vanadium platinum selenide (VPtSe4), Nb substituting for vanadium (Nb_V) in a sheet, 1 in 6 / PET-OMat-S (machine-learned potential) / substitution energy E_sub: -0.4 eV
ruthenium thallium fluoride (RuTlF6) (space group #148), Pd substituting for Ru (Pd_Ru), 1 in 4 / r2SCAN+rVV10 / net spin magnetization integrated over the cell: 8 μ_B / largest atomic spin magnetic moment: 1.771 μ_B
Ba4Ag2N (space group P21/m), (010) surface, 7.7 Å film / PBEsol (remark: doubtful: the cells may differ in a second way, such as a distortion that only some of them made, so their differences needn't come from the stated change) / E_vac − EF: 2.3 eV
Ba-Mg-Au compound BaMgAu (space group #187) / HISS / electronic density of states near the Fermi level (within about 0.4 eV): 0.645 states/eV per atom
NaCl-type neptunium antimonide / HISS / electronic density of states near the Fermi level (within about 0.4 eV): 0.925 states/eV per atom / electron spin polarization in an energy window around EF: 76.94 % / largest atomic spin magnetic moment: 3.447 μ_B [experimental value: ordered moment 2.5 μB (NaCl type, for Np)]
Zn-Al compound Zn7Al (space group #12), neutral interstitial H atom (H_i), 32-atom cell / optB88-vdW (remark: doubtful) / electronic density of states near the Fermi level (within about 0.4 eV): 0.308 states/eV per atom
dysprosium tantalate (DyTaO4) (space group #13), (010)-oriented surface, 5.4 Å film / PBEsol (remark: not the ground state) / largest atomic spin magnetic moment: 4.822 μ_B
Sr4TiCoO8 (space group Cmmm), As substituting for O (next to 1 Co), 1 in 16 / r2SCAN+rVV10 (remark: doubtful: it includes the strain energy of another functional's geometry) / substitution energy E_sub: 6.0 eV
barium cobalt sulfide (BaCo2S3) (space group #63) / BEEF-vdW / electronic density of states near the Fermi level (within about 0.4 eV): 0.919 states/eV per atom / electron spin polarization in an energy window around EF: -1.94 % / largest atomic spin magnetic moment: 1.378 μ_B
nickel(II) selenide (NiSe), (110)-oriented slab, about 9 Å thick, with S for the outermost Se / HSE06 / calculated band gap Eg: 0.0 eV
aluminum molybdenum oxide (Al2MoO6) (space group #136) / PBEsol / Debye temperature derived from elastic moduli: 804.0 K
BaAg3Sb2 (space group C2/m) / r2SCAN / electronic density of states near the Fermi level (within about 0.4 eV): 0.222 states/eV per atom
keatite (silicon dioxide), neutral O vacancy defect (Vac_O) (site 3 of 3), 36-atom cell / TASK / calculated largest energy gap near the Fermi level: 7.255 eV / calculated energy gap between occupied and unoccupied states: 7.255 eV [experimental value: undoped SiO2 (phase not stated): band gap 9.0 eV (indirect)]
LaYScAlO6 (space group #146) / r2SCAN0 / calculated band gap Eg: 7.1 eV
ordered Sn0.25Ge0.6875Si0.0625 (space group #156), neutral Sn vacancy defect (Vac_Sn) (site 2 of 4), 48-atom cell, from the pure elements / PBEsol / energy of formation: -0.4 eV
chromium(III) iodide (CrI3), Mn substituting for Cr (Mn_Cr) in a sheet, 1 in 8 / BLYP / E_vac − EF: 5.4 eV
cesium titanium antimonide (Cs2TiSb2) (space group #72), neutral Cs self-interstitial (Cs_i), 30-atom cell, from the pure elements / LDA (remark: doubtful: it includes the strain energy of another functional's geometry) / energy of formation: -0.4 eV
Ti2NbMoC4 (space group R-3m), (11-20) surface, 6.1 Å film / r2SCAN / E_vac − EF: 3.9 eV
Ti-Au compound TiAu8 (space group #139), Pt substituting for Au (Pt_Au) (next to 11 Au and 1 Ti), 1 in 24 / LDA / electronic density of states near the Fermi level (within about 0.4 eV): 0.688 states/eV per atom
niobium silicide (NbSi) (space group #198), (001)-oriented surface, 5.0 Å film / r2SCAN / E_vac − EF: 3.9 eV
Hf2Ta2CN3 (space group P-3m1), (11-20) surface, 7.7 Å film / PBEsol / electronic density of states near the Fermi level (within about 0.2 eV): 0.571 states/eV per atom
ordered In0.625Al0.375As (space group #16) / GW (G0W0@PBE) / calculated largest energy gap near the Fermi level: 1.069 eV / calculated energy gap between occupied and unoccupied states: 1.069 eV
Ni3GeSi2 (space group P21/m), (001) surface, 7.9 Å film / PBEsol / electronic density of states near the Fermi level (within about 0.2 eV): 0.473 states/eV per atom
Sc-Ti compound ScTi3 (space group #194), Lu substituting for Sc (Lu_Sc), 1 in 6 / r2SCAN / electronic density of states near the Fermi level (within about 0.4 eV): 1.141 states/eV per atom